* Ag3BO3 [R32]: r²SCAN real dielectric function ε1(633 nm) 4.7, imaginary part of the relative permittivity at 633 nm 3.8
* Ga₂HgLi₂Cl₆ [P1̄]: r²SCAN+rVV10 shifted to the HSE06 gap RI at 589 nm (vibration direction 34° from a) 1.81, n (λ = 589 nm, E at 58° to b) 1.84, RI at 589 nm (33° from the c axis) 1.88
* Al₂Ba₃P₄ [C2/c]: r²SCAN+rVV10 C46 -1.5 GPa
* Na2PdPtIn4 [Amm2]: r²SCAN L* (CIELAB colour) 83, CIE 1976 a* coordinate 3, colour coordinate b* 6, C*ab 7